Compound & Symmetry & Theory & Result \\
\hline
Zn4InGaO7 & #194 & r2SCAN & hole mass (in the ab plane) 1.6 m_e \\
PdCuZn2 & #123 & r2SCAN & shear modulus 42.3 GPa; Young's modulus 116 GPa; Poisson ratio 0.37; density 9.40 g/cm³; hydrostatic bulk modulus 146 GPa; universal anisotropy index 3.3 \\
K2LaPuSe4 & P2/m & r2SCAN+rVV10 & electron density of states mass 7.3 m_e; effective density of conduction states at 300 K 5e+20 per cm³; distance to the next conduction band of its spin 0.00 eV; distance to the conduction bottom of the other spin 0.83 eV; hole mass 9.2 m_e; hole density of states mass 3.6 m_e \\
LaIrAl5 & #123 & r2SCAN & unscreened plasma energy of free electrons 4.59 eV; least unscreened plasma energy over polarisations 2.88 eV; lowest plasmon 15.26 eV; plasmonic quality −ε1/ε2 at 633 nm 0.01; sunlight absorbed by an opaque piece 44 %; daylight through a 10 nm film 28 % \\
ScPd2Zn & #139 & r2SCAN & interband ε2 (0.5 eV) 17; interband ε2 (0.75 eV) 21; interband ε2 (1 eV) 31; interband ε2 (1.25 eV) 32; interband ε2 (1.5 eV) 21; interband ε2 (2 eV) 17 \\
Li2MgMnBr6 & #146 & r2SCAN+U & energy above hull 37 meV/atom; density 3.90 g/cm³ \\
Zr5Sn3P & #193 & r2SCAN & permittivity at 633 nm (ε1) 5.6; permittivity at 633 nm (ε2) 22 \\
Ca3As4 & #43 & r2SCAN+rVV10 & elastic constant (C11) 91.9 GPa; elastic constant (C12) 29.7 GPa; elastic constant (C13) 24.1 GPa; elastic constant (C22) 96.0 GPa; elastic constant (C23) 29.3 GPa; elastic constant (C33) 86.6 GPa \\